{"formula": "LiPtH", "sg": "P4/mmm", "xc": "phonons alone in PBEsol, at 300 K, with spin-orbit coupling", "phonon-limited resistivity at 300 K, with spin-orbit coupling [μΩ cm]": 3.10, "mean free path of electrons at 300 K, with spin-orbit coupling [nm]": 26.5}
{"formula": "ZnNiO2", "sg": "Fd-3m", "xc": "r2SCAN+U", "largest atomic moment [μB]": 1.69, "magnetisation [T]": 0.00, "lead of parallel spins over the best other order [meV per magnetic atom]": -5}
{"formula": "Mg3ZnO4", "sg": "Pm-3m", "xc": "HSE06", "formation energy [eV per atom]": -2.46}
{"formula": "Rb2LiSbCl6", "sg": "P-3m1", "xc": "r2SCAN+rVV10", "magnetic moment [μB per atom]": 0.00}